Simulation summary

Calculations on BaV2F7 in C2/c with r²SCAN yield a net magnetic moment μ of 0.5 μB per atom.

Calculations on Li3 S4 Ta1 in No. 31 with PBE yield a net magnetic moment μ of 0.0 μB per atom.

Calculations on Ni6 P1 in No. 63 with PBE yield a net magnetic moment μ of 0.0 μB per atom.

With HSE06, we obtain for Mg2SnF6 in P-31m a net magnetic moment μ of 0.0 μB per atom.

With rev-vdW-DF2, we obtain for Na2 S3 Zr1 in No. 44 a net magnetic moment μ of 0.0 μB per atom.

With r²SCAN+rVV10, we obtain for B2 C13 N2 in No. 7 a net magnetic moment μ of 0.0 μB per atom.

With r²SCAN+rVV10, we obtain for Br2 Hg1 in No. 164 a net magnetic moment μ of 0.0 μB per atom.

With optB86b-vdW, we obtain for Ag1 S1 Tl1 in No. 12 a net magnetic moment μ of 0.0 μB per atom.

Calculations on AuHg3As2Cl in R-3m with r²SCAN+rVV10 yield a net magnetic moment μ of 0.0 μB per atom.

With PBE, we obtain for ordered CsBa0.5Sr0.5F3 in No. 225 a net magnetic moment μ of 0.0 μB per atom.

Calculations on SbBO2F2 in Cc with r²SCAN+D4 yield a net magnetic moment μ of 0.0 μB per atom.

Calculations on Sr2Mn2O5 in Pbam with PBE yield a net magnetic moment μ of 0.0 μB per atom.

Calculations on Pt2InAl2 in P63/mmc with r²SCAN yield a net magnetic moment μ of 0.0 μB per atom.

Calculations on Cr1 O3 Sr2 in No. 44 with r²SCAN+U yield a net magnetic moment μ of 0.0 μB per atom.

Calculations on rhombohedral ZnIn2S4 in R3m with PBE yield a net magnetic moment μ of 0.0 μB per atom.

With r²SCAN+U, we obtain for NiNb2O6 in P42/mnm a net magnetic moment μ of 0.0 μB per atom.

With r²SCAN+U, we obtain for Be2 Mn1 O3 in No. 36 a net magnetic moment μ of 0.0 μB per atom.

With r²SCAN, we obtain for Ga4 Li1 Ni1 Pt1 in No. 123 a net magnetic moment μ of 0.0 μB per atom.

With r²SCAN+rVV10, we obtain for antiperovskite La3AlC a net magnetic moment μ of 0.0 μB per atom.

Calculations on Co1 O6 Ti1 U1 in No. 149 with r²SCAN+U yield a net magnetic moment μ of 0.0 μB per atom.

With r²SCAN+rVV10, we obtain for BiB3O6 in C2 a net magnetic moment μ of 0.0 μB per atom.

With r²SCAN, we obtain for Ag1 Sb1 Te2 in No. 166 a net magnetic moment μ of 0.0 μB per atom.

Calculations on ordered K0.5Na0.5MnO2 in No. 6 with r²SCAN+U yield a net magnetic moment μ of 0.0 μB per atom.

Calculations on Mg3 Po1 Se2 in No. 44 with r²SCAN+rVV10 yield a net magnetic moment μ of 0.0 μB per atom.

Calculations on B2 Mg1 O6 Zr1 in No. 148 with HSE06 yield a net magnetic moment μ of 0.0 μB per atom.

Calculations on Lu1 O4 Sb1 in No. 13 with r²SCAN yield a net magnetic moment μ of 0.0 μB per atom.

With r²SCAN, we obtain for hexagonal SrNiO3 in P63/mmc a net magnetic moment μ of 0.0 μB per atom.

With PBE, we obtain for F1 In1 in No. 225 a net magnetic moment μ of 0.0 μB per atom.

With PBE, we obtain for Be17 Sc2 in No. 166 a net magnetic moment μ of 0.0 μB per atom.

Calculations on Cl6 Cs2 Na1 V1 in No. 225 with r²SCAN+U+rVV10 (remark: the magnetic order is undecided) yield a net magnetic moment μ of 0.2 μB per atom.

With r²SCAN+rVV10, we obtain for As1 Rb1 in No. 14 a net magnetic moment μ of 0.0 μB per atom.

With r²SCAN, we obtain for Na2CuSiO4 in P42/m a net magnetic moment μ of 0.1 μB per atom.